formula, case, method, remark, result
amorphous In-Zn oxide (In:Zn = 1:1), "O atom (bonded to 4 In; 3.28 Å from the defect) at interstitial H (charge -1; as H on metal; nearest metals In at 1.8 Å, Zn at 2.6 Å, In at 3.1 Å, Zn at 3.1 Å and Zn at 3.1 Å)", DFT (r2SCAN), such values missed their lab check; a learned potential made the glass; usually not the lowest form at this charge, ¹⁷O quadrupole coupling constant (C_Q) 2.89 MHz; electric field gradient asymmetry parameter 0.88
amorphous InGaZnO_x (In/Ga/Zn molar ratio 3/2/1), "O atom (bonded to 1 In, 1 Ga and 2 Zn; to 1 Ga and 2 Zn without the defect; 3.30 Å from the defect) at an O vacancy holding one H (charge +1; as H on metal; the missing O was bonded to 1 In, 1 Ga and 1 Zn; nearest metals Ga at 1.7 Å, In at 2.0 Å, Zn at 3.2 Å, Ga at 3.2 Å and In at 3.7 Å)", HSE06 on r2SCAN geometries, "such values missed their lab check; a learned potential made the glass; includes a lasting rearrangement of the glass; the sign means little, as η is near 1", ¹⁷O quadrupole coupling constant (C_Q) 2.22 MHz
amorphous Ga2O3, "O atom (bonded to 3 Ga at 1.83 to 1.98 Å), defect-free, quenched sample 6", DFT (r2SCAN), such values missed their lab check; a learned potential made the glass, ¹⁷O quadrupole coupling constant (C_Q) 5.81 MHz; electric field gradient asymmetry parameter 0.34
amorphous InGaZnO_x (In/Ga/Zn molar ratio 4/1/1), "O atom (bonded to 2 In and 1 Ga; 2.98 Å from the defect) at an O vacancy holding two H (charge +2; as one H on metal and a hydroxyl; the missing O was bonded to 3 In and 1 Zn; nearest metals In at 2.1 Å, In at 2.3 Å, Zn at 2.3 Å, In at 2.6 Å and Ga at 3.3 Å)", HSE06 on r2SCAN geometries, such values missed their lab check; a learned potential made the glass, ¹⁷O quadrupole coupling constant (C_Q) 6.23 MHz
non-crystalline In-Zn oxide of metal composition In:Zn = 1:3, "O atom (neighbours Zn at 1.92 Å (which has 4 O), Zn at 1.98 Å (4 O), Zn at 2.04 Å (4 O), Zn at 2.14 Å (4 O); 2.38 Å from the defect) at an O vacancy holding two H (charge 0; as two H on metals; the missing O was bonded to 4 Zn; nearest metals Zn at 1.7 Å, Zn at 2.0 Å, Zn at 2.5 Å, Zn at 3.1 Å and Zn at 3.4 Å)", LAK on r2SCAN geometries, "such values missed their lab check; a learned potential made the glass; includes a lasting rearrangement of the glass; the sign means little, as η is near 1", ¹⁷O quadrupole coupling constant (C_Q) -2.69 MHz; electric field gradient asymmetry parameter 0.94
amorphous InGaZnO_x (In/Ga/Zn molar ratio 2/1/3), "O atom (bonded to 1 In, 1 Ga and 2 Zn; 3.94 Å from the defect) at interstitial H (charge +1; as a hydroxyl; nearest metals In at 2.4 Å, Zn at 2.4 Å, Zn at 2.5 Å, Zn at 2.6 Å and Zn at 2.7 Å)", DFT (r2SCAN), such values missed their lab check; a learned potential made the glass, ¹⁷O quadrupole coupling constant (C_Q) 1.19 MHz; electric field gradient asymmetry parameter 0.66
non-crystalline Ga-Zn oxide of metal composition Ga:Zn = 5:1, "O atom (bonded to 3 Ga; 3.74 Å from the defect) at interstitial H (charge -1; as H on metal; nearest metals Ga at 1.7 Å, Zn at 1.7 Å, Ga at 3.0 Å, Ga at 3.1 Å and Ga at 3.2 Å)", LAK on r2SCAN geometries, such values missed their lab check; a learned potential made the glass; usually not the lowest form at this charge; includes a lasting rearrangement of the glass, ¹⁷O quadrupole coupling constant (C_Q) 4.66 MHz
amorphous In2O3 (a-In2O3), "O atom (bonded to 4 In; 2.80 Å from the defect) at interstitial H (charge -1; as H on metal; nearest metals In at 2.0 Å, In at 2.1 Å, In at 2.4 Å, In at 2.8 Å and In at 3.3 Å)", DFT (r2SCAN), such values missed their lab check; a learned potential made the glass; usually not the lowest form at this charge, ¹⁷O quadrupole coupling constant (C_Q) -2.85 MHz; electric field gradient asymmetry parameter 0.87
InGaZnO4 quenched into the amorphous state at 3 K ps⁻¹, "O atom (bonded to 1 In and 3 Zn; 2.57 Å from the defect) at an O vacancy (charge +2; the missing O was bonded to 2 In, 1 Ga and 1 Zn; nearest metals Zn at 2.3 Å, Ga at 2.3 Å, In at 2.4 Å, In at 2.4 Å and Zn at 3.7 Å)", DFT (r2SCAN), such values missed their lab check; a learned potential made the glass, ¹⁷O quadrupole coupling constant (C_Q) 3.52 MHz; electric field gradient asymmetry parameter 0.31
non-crystalline In-Ga oxide of metal composition In:Ga = 1:5, "O atom (bonded to 2 In and 1 Ga; 3.09 Å from the defect) at an O vacancy holding two H (charge +2; as one H on metal and a hydroxyl; the missing O was bonded to 3 Ga; nearest metals Ga at 1.9 Å, Ga at 1.9 Å, Ga at 3.1 Å, Ga at 3.8 Å and Ga at 3.9 Å)", DFT (r2SCAN), such values missed their lab check; a learned potential made the glass, ¹⁷O quadrupole coupling constant (C_Q) 5.14 MHz; electric field gradient asymmetry parameter 0.35
non-crystalline Ga-Zn oxide of metal composition Ga:Zn = 2:1, "O atom (bonded to 2 Ga and 1 Zn at 1.84 to 2.07 Å) (the lower in coupling of 2 such), defect-free, quenched sample 5", HSE06 on r2SCAN geometries, "such values missed their lab check; a learned potential made the glass; the sign means little, as η is near 1", ¹⁷O quadrupole coupling constant (C_Q) 4.50 MHz
amorphous InGaZnO_x (In/Ga/Zn molar ratio 1/1/4), "O atom (bonded to 2 In and 2 Zn; 3.92 Å from the defect) at an O vacancy with one H 3.8 Å away (charge -1; as H on metal; the missing O was bonded to 1 In, 1 Ga and 2 Zn; the metals nearest to the vacant site are Zn at 1.6 Å, In at 1.6 Å, Zn at 2.1 Å, Zn at 2.4 Å and Ga at 2.9 Å)", LAK on r2SCAN geometries, "such values missed their lab check; a learned potential made the glass; it may ionize in a larger cell; metals trap two of the electrons, and in HSE06 such forms are almost never as stable as charge +1", ¹⁷O quadrupole coupling constant (C_Q) -3.95 MHz